am-InGaZnO₄, O atom (bonded to 2 Ga and 1 Zn; 3.80 Å from the defect) at interstitial H (charge +1; as a hydroxyl; nearest metals Zn at 2.2 Å, In at 2.5 Å, In at 2.6 Å, Ga at 2.6 Å and In at 2.7 Å) by HSE06 on r2SCAN geometries (remark: such values missed their lab check; a learned potential made the glass) => ¹⁷O NMR quadrupolar coupling parameter C_Q 4.80 MHz